[optB88-vdW//r2SCAN+rVV10] hydroxylated monoclinic HfO2(-111), with 2.3 terminal OH and 2.3 bridging OH per nm², reaction Hf(NEtMe)4 → Hf(NEtMe)3* + NEtMe* (with further changes of bonds; Hf(NEtMe)4 = tetrakis(ethylmethylamido)hafnium), 1.31 nm² cell (remark: not checked against measurements; other bonds change too): ΔE, separated reactants → adsorbed products, annealed surface = -3.32 eV
[transition-state theory on rev-vdW-DF2//r2SCAN+rVV10] Ru (0001), bare, reaction [C5H6O2]H* + Ru(EtCp)2 → [C5H6O2]Ru(EtCp)* + EtCpH (Ru(EtCp)2 = bis(ethylcyclopentadienyl)ruthenium) at a full inhibitor layer of acetylacetone (enol) (bound by Hacac → C5H7O2* + ½ H2; 2.5 per nm²), supercell area 1.57 nm², p_gas = 10 Pa (remark: not checked against measurements; the product can fall back, so it assumes a further step that takes 1 s; with estimated vibrations): log10 of the site-normalised net rate (s⁻¹) at 150 °C, parallel reactions not considered = -21.9, log10 of the site-normalised net rate (s⁻¹) at 250 °C, parallel reactions not considered = -17.9, log10 of the site-normalised net rate (s⁻¹) at 350 °C, parallel reactions not considered = -15.1
[r2SCAN+rVV10] bare W(110), reaction Hf(NO3)4 → HfN4O12* (with its ring open) at a full inhibitor layer of aniline (bound by aniline → C6H6N* + ½ H2; 2.7 per nm²), less one molecule per cell,, 1.48 nm² cell (remark: not checked against measurements; other bonds change too): energy change of reaction from isolated reactants to adsorbed products = -9.59 eV
[HSE06-D3(BJ)//r2SCAN+rVV10] amorphous SiO2 with 4.1 F per nm², bis(cyclopentadienyl)ruthenium adsorbed, 1.45 nm² cell (remark: not checked against measurements; one patch of a glass that a learned potential made; the slab has a lower form): ΔE_ads for the molecularly adsorbed state (negative = stable) = -0.72 eV
[transition-state theory on rev-vdW-DF2//r2SCAN+rVV10] Cu (110), bare, reaction Ru(tmm)(CO)3 → Ru(CO)3* + tmm* (Ru(tmm)(CO)3 = tricarbonyl(trimethylenemethane)ruthenium) at a full inhibitor layer of aniline (bound by aniline → C6H6N* + ½ H2; 3.7 per nm²), supercell area 1.08 nm², p_gas = 10 Pa (remark: not checked against measurements; a surface atom is drawn up, over an unknown barrier; from a constrained structure, not a true saddle; the final products' energy is unknown; with estimated vibrations): log10 of the site-normalised net rate (s⁻¹) at 150 °C, parallel reactions not considered = -47.2, log10 of the site-normalised net rate (s⁻¹) at 250 °C, parallel reactions not considered = -38.4, log10 of the site-normalised net rate (s⁻¹) at 350 °C, parallel reactions not considered = -32.4
[transition-state theory on optB88-vdW//r2SCAN+rVV10] clean TiN(100), reaction RuO4 → RuO3* + O* at a full inhibitor layer of (dimethylamino)dimethyl(octyl)silane (bound by SiMe2(nOct)(NMe2) → SiC12H28N* + ½ H2; 1.1 per nm²), supercell area 1.78 nm², p_gas = 10 Pa (remark: not checked against measurements; from a constrained structure, not a true saddle; other bonds change too; with estimated vibrations): base-10 logarithm of the reverse rate coefficient in s⁻¹ at 250 °C = 11.3, log10 of the reaction probability per impingement at T = 250 °C = 0.0
[transition-state theory on optB88-vdW//r2SCAN+rVV10 (no better than guessing on published processes)] bare Ru(0001) versus β-Si3N4(0001) with 6.0 Cl and 6.0 NH per nm², initial uptake of RuO4 with no inhibitor, precursor pressure at the surface 10 Pa (remark: r2SCAN+rVV10 missed its lab check on sticking probabilities; first steps on ideal surfaces, not a film's selectivity; the limits are for a further step that takes 1 s or no time; this approach missed its lab check on selectivity; uptake on Ru(0001) may be too high; uptake on chlorinated Si3N4 may be too low): lower limit of log10 of the uptake rate on Ru(0001) over that on chlorinated Si3N4 (350 °C) = 15.5, upper limit of log10 of the uptake rate on Ru(0001) over that on chlorinated Si3N4 (350 °C) = 17.2
[transition-state theory on r2SCAN+rVV10] Si0.5Ge0.5(100) surface in which each Si–Ge dimer has OH on Si and H on Ge, with the OH alternating between the two sides of the row, reaction Ge-H* + MoOCl4 → Ge-(MoOCl4·H)*, supercell area 1.22 nm², p_gas = 10 Pa (remark: this method missed its lab check on sticking probabilities; an electron probably moves on adsorption; one random arrangement of the alloy; with estimated vibrations): log10 of the first-order pre-exponential factor for reaction of the adsorbed species in s⁻¹ at 250 °C = 11.6, log10 k_fwd (k_fwd in s⁻¹, adsorbed reactant) at 250 °C = -0.5
[transition-state theory on r2SCAN+rVV10] bare Co(0001), reaction CoCp2 → Co(C5H5)* + C5H5* (CoCp2 = bis(cyclopentadienyl)cobalt) at a full inhibitor layer of acetic acid (bound by AcOH → C2H3O2* + ½ H2; 6.8 per nm²), 1.47 nm² cell, gas at 10 Pa (remark: not checked against measurements; a structure isn't fully relaxed; a surface atom is drawn up, over an unknown barrier; from a constrained structure, not a true saddle; the final products' energy is unknown; with estimated vibrations): log10 of the site-normalised net rate (s⁻¹) at 150 °C, parallel reactions not considered = -45.2, log10 of the site-normalised net rate (s⁻¹) at 250 °C, parallel reactions not considered = -36.8, log10 of the site-normalised net rate (s⁻¹) at 350 °C, parallel reactions not considered = -31.1
[transition-state theory on optB88-vdW//r2SCAN+rVV10] Mo (110), bare, reaction MoO2Br2 → MoO2Br* + Br* at a full inhibitor layer of butanethiol (bound by BuSH → C4H9S* + ½ H2; 5.9 per nm²), supercell area 1.54 nm², p_gas = 10 Pa (remark: not checked against measurements; from a constrained structure, not a true saddle; other bonds change too; the adsorbed precursor is ionized, so this holds only at about one per cell; the inhibitors move aside, over an unknown barrier; the top may be a constrained point on the way into the layer; with estimated vibrations): log10 of the site-normalised net rate (s⁻¹) at 250 °C, parallel reactions not considered = -14.9, log10 of the site-normalised net rate (s⁻¹) at 400 °C, parallel reactions not considered = -11.8, log10 of the site-normalised net rate (s⁻¹) at 550 °C, parallel reactions not considered = -9.8